Computed values

Crystal & Symmetry & Method & Remark & top zone-centre optical mode [1/cm] \\
\hline
monoclinic Ag2 Ge1 S3 & Cc, No. 9 & r2SCAN meta-GGA & without LO-TO splitting & 414 \\